Calculated properties

- YCd₄ (Pmma): PET-OMat-S (machine-learned potential) polycrystalline shear modulus in the Voigt-Reuss-Hill approximation 20.44 GPa, Young's modulus (Voigt–Reuss–Hill average) 54.10 GPa, VRH Poisson's ratio 0.324, longitudinal wave speed cL in a polycrystal 3.237 km/s, speed of sound (shear waves, polycrystal) 1.653 km/s, θD^el 191.4 K
- YRu (P6₃/mmc): PET-OMAD-S (machine-learned potential) polycrystalline shear modulus in the Voigt-Reuss-Hill approximation 44.77 GPa, Young's modulus (Voigt–Reuss–Hill average) 118.3 GPa, ΔE relative to the CsCl-type structure 50.33 meV per atom, VRH Poisson's ratio 0.321, longitudinal wave speed cL in a polycrystal 4.888 km/s, speed of sound (shear waves, polycrystal) 2.508 km/s
- CdGeS₂ (P4/mmm), lattice parameters set to MgGeS₂ values: PET-OMat-S (machine-learned potential) polycrystalline shear modulus in the Voigt-Reuss-Hill approximation 39.76 GPa, Young's modulus (Voigt–Reuss–Hill average) 104.2 GPa, elastic modulus C11 144.7 GPa, elastic modulus C12 91.81 GPa, elastic modulus C13 41.82 GPa, elastic modulus C33 182.2 GPa
- NaLiNb₂Te₄ (P-3m1), lattice parameters set to NaLiNb₂Se₄ values: PET-OMat-S (machine-learned potential) polycrystalline shear modulus in the Voigt-Reuss-Hill approximation 48.41 GPa, Young's modulus (Voigt–Reuss–Hill average) 128.7 GPa, elastic modulus C11 173.1 GPa, elastic modulus C12 102.2 GPa, elastic modulus C13 104.5 GPa, elastic modulus C33 165.4 GPa
- YbPd₅Al₂ (I4/mmm): SevenNet-0 (machine-learned potential) polycrystalline shear modulus in the Voigt-Reuss-Hill approximation 30.40 GPa, Young's modulus (Voigt–Reuss–Hill average) 84.44 GPa, elastic modulus C11 156.4 GPa, elastic modulus C12 100.0 GPa, elastic modulus C13 117.7 GPa, elastic modulus C33 157.6 GPa
- Ag₃AsSSe₃ (Cm): PET-OMat-S (machine-learned potential) polycrystalline shear modulus in the Voigt-Reuss-Hill approximation 10.77 GPa, Young's modulus (Voigt–Reuss–Hill average) 28.80 GPa, VRH Poisson's ratio 0.337, longitudinal wave speed cL in a polycrystal 2.858 km/s, speed of sound (shear waves, polycrystal) 1.416 km/s, θD^el 160.2 K
- Ba₂Ag₂SnSe₄S (Cm): PET-OMAD-S (machine-learned potential) polycrystalline shear modulus in the Voigt-Reuss-Hill approximation 16.99 GPa, Young's modulus (Voigt–Reuss–Hill average) 45.61 GPa, VRH Poisson's ratio 0.342, longitudinal wave speed cL in a polycrystal 3.371 km/s, speed of sound (shear waves, polycrystal) 1.651 km/s, θD^el 187.6 K
- KBe₄As₃ (P4/mmm): PET-OMat-S (machine-learned potential) polycrystalline shear modulus in the Voigt-Reuss-Hill approximation 29.91 GPa, Young's modulus (Voigt–Reuss–Hill average) 73.50 GPa, elastic modulus C11 132.2 GPa, elastic modulus C12 2.48 GPa, elastic modulus C13 19.53 GPa, elastic modulus C33 69.69 GPa
- CaAg6Sb2 (P4/mmm): GGA-PBEsol (remark: doubtful) polycrystalline shear modulus in the Voigt-Reuss-Hill approximation 21.37 GPa, Young's modulus (Voigt–Reuss–Hill average) 58.57 GPa, elastic modulus C11 100.4 GPa, elastic modulus C33 122.3 GPa, VRH Poisson's ratio 0.370, longitudinal wave speed cL in a polycrystal 3.538 km/s
- Ti₅WRe₄ (P4/mmm), under 4 GPa pressure: MACE-MPA-0 (machine-learned potential) polycrystalline shear modulus in the Voigt-Reuss-Hill approximation 67.99 GPa, Young's modulus (Voigt–Reuss–Hill average) 187.3 GPa, elastic modulus C11 350.5 GPa, elastic modulus C12 208.1 GPa, elastic modulus C13 205.1 GPa, elastic modulus C33 350.2 GPa
- MoPt2Co (Cmcm): MACE-MPA-0 (machine-learned potential) polycrystalline shear modulus in the Voigt-Reuss-Hill approximation 121.0 GPa, Young's modulus (Voigt–Reuss–Hill average) 315.6 GPa, VRH Poisson's ratio 0.305, longitudinal wave speed cL in a polycrystal 5.190 km/s, speed of sound (shear waves, polycrystal) 2.750 km/s, θD^el 378.3 K
- InZrN2 (Imma): MACE-MPA-0 (machine-learned potential) polycrystalline shear modulus in the Voigt-Reuss-Hill approximation 62.15 GPa, Young's modulus (Voigt–Reuss–Hill average) 164.1 GPa, maximum zone-centre phonon frequency ω_max of the modelled cell 380.7 cm^-1, total-energy difference E − E(ordered P4/mmm) 32.76 meV per atom, VRH Poisson's ratio 0.320, longitudinal wave speed cL in a polycrystal 5.566 km/s
- CrRhNi₆ (P4/mmm): PET-OMat-S (machine-learned potential) polycrystalline shear modulus in the Voigt-Reuss-Hill approximation 86.28 GPa, Young's modulus (Voigt–Reuss–Hill average) 225.4 GPa, maximum zone-centre phonon frequency ω_max of the modelled cell 274.9 cm^-1, VRH Poisson's ratio 0.306, longitudinal wave speed cL in a polycrystal 5.770 km/s, speed of sound (shear waves, polycrystal) 3.050 km/s
- SrRhO₆Br (P312): SevenNet-0+D3(BJ) (machine-learned potential) polycrystalline shear modulus in the Voigt-Reuss-Hill approximation 32.65 GPa, Young's modulus (Voigt–Reuss–Hill average) 86.16 GPa, elastic modulus C11 161.6 GPa, elastic modulus C12 87.59 GPa, elastic modulus C13 48.88 GPa, elastic modulus C33 83.64 GPa
- Ag₂InGaO₄ (P312): MACE-MPA-0 (machine-learned potential) polycrystalline shear modulus in the Voigt-Reuss-Hill approximation 40.81 GPa, Young's modulus (Voigt–Reuss–Hill average) 109.4 GPa, maximum zone-centre phonon frequency ω_max of the modelled cell 598.0 cm^-1, total-energy difference E − E(ordered P-3m1) -23.42 meV per atom, VRH Poisson's ratio 0.340, longitudinal wave speed cL in a polycrystal 4.933 km/s
- CaY₂O₄ (Fd-3m): GGA-PBEsol polycrystalline shear modulus in the Voigt-Reuss-Hill approximation 48.61 GPa, Young's modulus (Voigt–Reuss–Hill average) 128.5 GPa, elastic modulus C11 165.9 GPa, elastic modulus C12 97.05 GPa, elastic modulus C44 61.25 GPa